triclinic Ga9As8N [P1] was studied in hybrid DFT (HSE06), where its net magnetization equals 0.00 μB/atom.
A (0 0 1) slab of orthorhombic Sr4SiTeSe [Pnma] was studied in the study of adsorption in HSE06+D4 (starting from r2SCAN+rVV10's structures) (remark: at this coverage), where its HSE06-D4 E_ad of H equals -0.31 eV.
Within r2SCAN+rVV10, Cu2MgTiTe4 [P-42m] is found to have a K_0 of 41 GPa.
A hydrogen interstitial in tetragonal GaBe2CuTe4 [I-4] was studied in r2SCAN+rVV10, against HSE06's band edges, where its depth of the donor charge transition level from the CBM equals 0.93 eV, its acceptor ionization energy ΔE_A from the valence band edge equals 0.68 eV, its depth ΔE of the deepest defect level from the closer of E_c and E_v equals 0.68 eV and its formation energy of H_i⁺ at the VBM equals 1.49 eV.